## tetragonal CuAc2O4 in #139
r2SCAN results
formation enthalpy: -2.8 eV/atom

## hexagonal BaAs2O6 in #193
r2SCAN results
average volume of barium atoms by Bader partitioning: 25.6 Å3
average volume of arsenic atoms by Bader partitioning: 6.0 Å3
average volume of oxygen atoms by Bader partitioning: 14.0 Å3